Calculated properties

We ran transition-state theory on r2SCAN+rVV10 with RPBE's prefactor on a single niobium adatom at a close-packed step of Ni(100) (remark: this method missed its lab check on barriers; the adatom is metastable, as it's lower once it enters or rearranges the surface) and found that its terrace diffusion hop rate per path at 25 °C is 0.0053 s⁻¹, its terrace diffusion hop rate per path at 100 °C is 4.9 s⁻¹, its terrace diffusion hop rate per path at 250 °C is 12000 s⁻¹ and its terrace diffusion hop rate per path at 400 °C is 870000 s⁻¹.